c-[C(C(CH2)(CH3))CHCHC(CH3)CHCH] adsorbed on Ru(10-11) was studied in rev-vdW-DF2 (remark: this method missed its lab check on binding energies), where its ΔG of adsorption at 200 °C and a pressure of 10 Pa, harmonic adsorbate model equals -2.66 eV, its ΔG of adsorption at 300 °C and a pressure of 10 Pa, harmonic adsorbate model equals -2.33 eV and its ΔG of adsorption at 400 °C and a pressure of 10 Pa, harmonic adsorbate model equals -2.00 eV.
Ni(acac)2* on the Ni(111) surface (acac: acetylacetonate) was studied in optB88-vdW//rev-vdW-DF2 (remark: the same calculation in rev-vdW-DF2 missed its lab check on binding energies), where its ΔG of adsorption at 200 °C and a pressure of 10 Pa, harmonic adsorbate model equals -0.60 eV, its ΔG of adsorption at 300 °C and a pressure of 10 Pa, harmonic adsorbate model equals -0.25 eV and its ΔG of adsorption at 400 °C and a pressure of 10 Pa, harmonic adsorbate model equals 0.09 eV.
HN(CH3)2 adsorbed on Si-terminated TiSi(210) (axes b < c < a) was studied in RPBE//rev-vdW-DF2 (remark: the same calculation in rev-vdW-DF2 missed its lab check on binding energies), where its ΔG of adsorption at 200 °C and a pressure of 10 Pa, harmonic adsorbate model equals 0.67 eV, its ΔG of adsorption at 300 °C and a pressure of 10 Pa, harmonic adsorbate model equals 0.92 eV and its ΔG of adsorption at 400 °C and a pressure of 10 Pa, harmonic adsorbate model equals 1.17 eV.
CH4 on Al-terminated Al3Ti(110) was studied in optB88-vdW//rev-vdW-DF2 (remark: the same calculation in rev-vdW-DF2 missed its lab check on binding energies), where its ΔG of adsorption at 200 °C and a pressure of 10 Pa, harmonic adsorbate model equals 0.65 eV, its ΔG of adsorption at 300 °C and a pressure of 10 Pa, harmonic adsorbate model equals 0.80 eV and its ΔG of adsorption at 400 °C and a pressure of 10 Pa, harmonic adsorbate model equals 0.95 eV.
cyclo[CH(SiI3)CHCHCHCH] adsorbed on silicon-terminated C54-TiSi2(111) was studied in optB88-vdW//rev-vdW-DF2 (remark: the same calculation in rev-vdW-DF2 missed its lab check on binding energies), where its ΔG of adsorption at 200 °C and a pressure of 10 Pa, harmonic adsorbate model equals 0.45 eV, its ΔG of adsorption at 300 °C and a pressure of 10 Pa, harmonic adsorbate model equals 0.78 eV and its ΔG of adsorption at 400 °C and a pressure of 10 Pa, harmonic adsorbate model equals 1.10 eV.
AlHF2 adsorbed on Mo(110) was studied in RPBE//rev-vdW-DF2 (remark: the same calculation in rev-vdW-DF2 missed its lab check on binding energies; a bond is so stretched that an adsorbate may be little more than its pieces), where its ΔG of adsorption at 200 °C and a pressure of 10 Pa, harmonic adsorbate model equals -0.66 eV, its ΔG of adsorption at 300 °C and a pressure of 10 Pa, harmonic adsorbate model equals -0.41 eV and its ΔG of adsorption at 400 °C and a pressure of 10 Pa, harmonic adsorbate model equals -0.17 eV.
Within optB88-vdW//rev-vdW-DF2, TaI3_ad on N-term. ε-TaN(10-11) (remark: the same calculation in rev-vdW-DF2 missed its lab check on binding energies; some starts fell apart, so it may be short-lived) is found to have a ΔG of adsorption at 200 °C and a pressure of 10 Pa, harmonic adsorbate model of -5.13 eV, a ΔG of adsorption at 300 °C and a pressure of 10 Pa, harmonic adsorbate model of -4.82 eV and a ΔG of adsorption at 400 °C and a pressure of 10 Pa, harmonic adsorbate model of -4.51 eV.
SiI4 adsorbed on tetragonal MoSi2(110) with mixed Mo/Si termination was studied in optB88-vdW//rev-vdW-DF2 (remark: the same calculation in rev-vdW-DF2 missed its lab check on binding energies), where its ΔG of adsorption at 200 °C and a pressure of 10 Pa, harmonic adsorbate model equals -1.90 eV, its ΔG of adsorption at 300 °C and a pressure of 10 Pa, harmonic adsorbate model equals -1.63 eV and its ΔG of adsorption at 400 °C and a pressure of 10 Pa, harmonic adsorbate model equals -1.37 eV.
Within optB88-vdW//rev-vdW-DF2, Ni(tmeda)Cl2 adsorbed on Ni/Si-terminated NiSi(111) (tmeda: tetramethylethylenediamine) (remark: the same calculation in rev-vdW-DF2 missed its lab check on binding energies) is found to have a ΔG of adsorption at 200 °C and a pressure of 10 Pa, harmonic adsorbate model of -1.04 eV, a ΔG of adsorption at 300 °C and a pressure of 10 Pa, harmonic adsorbate model of -0.78 eV and a ΔG of adsorption at 400 °C and a pressure of 10 Pa, harmonic adsorbate model of -0.52 eV.
Within optB88-vdW//rev-vdW-DF2, single-atom F adsorbate on the mixed Si+Ti termination of Ti5Si3(0001) (remark: the same calculation in rev-vdW-DF2 missed its lab check on binding energies; the program warned about an electronic state) is found to have a ΔG of adsorption at 200 °C and a pressure of 10 Pa, harmonic adsorbate model of -5.41 eV, a ΔG of adsorption at 300 °C and a pressure of 10 Pa, harmonic adsorbate model of -5.20 eV and a ΔG of adsorption at 400 °C and a pressure of 10 Pa, harmonic adsorbate model of -4.98 eV.
Within r2SCAN+rVV10//rev-vdW-DF2, CH3C(CH3)NH on Al-terminated Al3Ta(110) (remark: the same calculation in rev-vdW-DF2 missed its lab check on binding energies) is found to have a ΔG of adsorption at 200 °C and a pressure of 10 Pa, harmonic adsorbate model of -0.08 eV, a ΔG of adsorption at 300 °C and a pressure of 10 Pa, harmonic adsorbate model of 0.17 eV and a ΔG of adsorption at 400 °C and a pressure of 10 Pa, harmonic adsorbate model of 0.42 eV.
CH3CH2CH3 adsorbed on Ru/Si-terminated CsCl-type RuSi(110) was studied in optB88-vdW//rev-vdW-DF2 (remark: the same calculation in rev-vdW-DF2 missed its lab check on binding energies), where its ΔG of adsorption at 200 °C and a pressure of 10 Pa, harmonic adsorbate model equals 0.65 eV, its ΔG of adsorption at 300 °C and a pressure of 10 Pa, harmonic adsorbate model equals 0.87 eV and its ΔG of adsorption at 400 °C and a pressure of 10 Pa, harmonic adsorbate model equals 1.08 eV.
cyclo-CH(CH3)CH2CH2CH2CH2/Al3Sc(111) (Al/Sc termination) was studied in rev-vdW-DF2 (remark: this method missed its lab check on binding energies), where its ΔG of adsorption at 200 °C and a pressure of 10 Pa, harmonic adsorbate model equals 0.65 eV, its ΔG of adsorption at 300 °C and a pressure of 10 Pa, harmonic adsorbate model equals 0.89 eV and its ΔG of adsorption at 400 °C and a pressure of 10 Pa, harmonic adsorbate model equals 1.13 eV.
SiH3F adsorbed on Ni-terminated δ-Ni2Si(100) (axes b < a < c) was studied in optB88-vdW//rev-vdW-DF2 (remark: the same calculation in rev-vdW-DF2 missed its lab check on binding energies), where its ΔG of adsorption at 200 °C and a pressure of 10 Pa, harmonic adsorbate model equals -0.46 eV, its ΔG of adsorption at 300 °C and a pressure of 10 Pa, harmonic adsorbate model equals -0.21 eV and its ΔG of adsorption at 400 °C and a pressure of 10 Pa, harmonic adsorbate model equals 0.03 eV.
Within r2SCAN+rVV10//rev-vdW-DF2, cyclo-[CH2CH2CH2CH2CH2CH2] on Si-terminated Mo3Si(110) (remark: the same calculation in rev-vdW-DF2 missed its lab check on binding energies) is found to have a ΔG of adsorption at 200 °C and a pressure of 10 Pa, harmonic adsorbate model of 0.57 eV, a ΔG of adsorption at 300 °C and a pressure of 10 Pa, harmonic adsorbate model of 0.79 eV and a ΔG of adsorption at 400 °C and a pressure of 10 Pa, harmonic adsorbate model of 1.01 eV.
Within rev-vdW-DF2, AlCl2I adsorbed on the Al/Ni termination of NiAl(110) (remark: this method missed its lab check on binding energies; a pose with a barely broken bond is lower; some starts fell apart, so it may be short-lived) is found to have a ΔG of adsorption at 200 °C and a pressure of 10 Pa, harmonic adsorbate model of -0.53 eV, a ΔG of adsorption at 300 °C and a pressure of 10 Pa, harmonic adsorbate model of -0.27 eV and a ΔG of adsorption at 400 °C and a pressure of 10 Pa, harmonic adsorbate model of -0.02 eV.
Within rev-vdW-DF2, Al(CH2CHCH2)(N(CH3)2)2 on a RhAl(110) surface with Al and Rh atoms in its terminating layer (remark: this method missed its lab check on binding energies) is found to have a ΔG of adsorption at 200 °C and a pressure of 10 Pa, harmonic adsorbate model of -1.47 eV, a ΔG of adsorption at 300 °C and a pressure of 10 Pa, harmonic adsorbate model of -1.11 eV and a ΔG of adsorption at 400 °C and a pressure of 10 Pa, harmonic adsorbate model of -0.76 eV.
Within optB88-vdW//rev-vdW-DF2, Al(acac)(CH3)2 on the Rh(111) surface (acac: acetylacetonate) (remark: the same calculation in rev-vdW-DF2 missed its lab check on binding energies; a bond is so stretched that an adsorbate may be little more than its pieces; some starts fell apart, so it may be short-lived) is found to have a ΔG of adsorption at 200 °C and a pressure of 10 Pa, harmonic adsorbate model of -0.48 eV, a ΔG of adsorption at 300 °C and a pressure of 10 Pa, harmonic adsorbate model of -0.14 eV and a ΔG of adsorption at 400 °C and a pressure of 10 Pa, harmonic adsorbate model of 0.20 eV.
Within RPBE//rev-vdW-DF2, IrCp(CO)2 adsorbed on Ir(211) (remark: the same calculation in rev-vdW-DF2 missed its lab check on binding energies; a pose with a barely broken bond is lower; some starts fell apart, so it may be short-lived) is found to have a ΔG of adsorption at 200 °C and a pressure of 10 Pa, harmonic adsorbate model of -1.18 eV, a ΔG of adsorption at 300 °C and a pressure of 10 Pa, harmonic adsorbate model of -0.87 eV and a ΔG of adsorption at 400 °C and a pressure of 10 Pa, harmonic adsorbate model of -0.57 eV.
Within rev-vdW-DF2, cyclo[CH2CH2CH2CH2CH2CH2] adsorbed on Mo/N-terminated β-Mo2N(001) (remark: this method missed its lab check on binding energies) is found to have a ΔG of adsorption at 200 °C and a pressure of 10 Pa, harmonic adsorbate model of 0.41 eV, a ΔG of adsorption at 300 °C and a pressure of 10 Pa, harmonic adsorbate model of 0.64 eV and a ΔG of adsorption at 400 °C and a pressure of 10 Pa, harmonic adsorbate model of 0.86 eV.
Within r2SCAN+rVV10//rev-vdW-DF2, SiHI3 on the (111) surface of copper (remark: the same calculation in rev-vdW-DF2 missed its lab check on binding energies; some starts fell apart, so it may be short-lived) is found to have a ΔG of adsorption at 200 °C and a pressure of 10 Pa, harmonic adsorbate model of 0.13 eV, a ΔG of adsorption at 300 °C and a pressure of 10 Pa, harmonic adsorbate model of 0.38 eV and a ΔG of adsorption at 400 °C and a pressure of 10 Pa, harmonic adsorbate model of 0.64 eV.
Co(CH2CHCH2)(CO)3 adsorbed on the Co/Si termination of CoSi2(110) was studied in optB88-vdW//rev-vdW-DF2 (remark: the same calculation in rev-vdW-DF2 missed its lab check on binding energies), where its ΔG of adsorption at 200 °C and a pressure of 10 Pa, harmonic adsorbate model equals 0.64 eV, its ΔG of adsorption at 300 °C and a pressure of 10 Pa, harmonic adsorbate model equals 0.90 eV and its ΔG of adsorption at 400 °C and a pressure of 10 Pa, harmonic adsorbate model equals 1.16 eV.
AlH3 adsorbed on the Al/Ir termination of IrAl(110) was studied in r2SCAN+rVV10//rev-vdW-DF2 (remark: the same calculation in rev-vdW-DF2 missed its lab check on binding energies; a bond is so stretched that an adsorbate may be little more than its pieces), where its ΔG of adsorption at 200 °C and a pressure of 10 Pa, harmonic adsorbate model equals -3.11 eV, its ΔG of adsorption at 300 °C and a pressure of 10 Pa, harmonic adsorbate model equals -2.88 eV and its ΔG of adsorption at 400 °C and a pressure of 10 Pa, harmonic adsorbate model equals -2.65 eV.
Within r2SCAN+rVV10//rev-vdW-DF2, SiCl3CH3/HfSi(210) (Si termination, lattice parameters b < c < a) (remark: the same calculation in rev-vdW-DF2 missed its lab check on binding energies) is found to have a ΔG of adsorption at 200 °C and a pressure of 10 Pa, harmonic adsorbate model of 0.47 eV, a ΔG of adsorption at 300 °C and a pressure of 10 Pa, harmonic adsorbate model of 0.72 eV and a ΔG of adsorption at 400 °C and a pressure of 10 Pa, harmonic adsorbate model of 0.96 eV.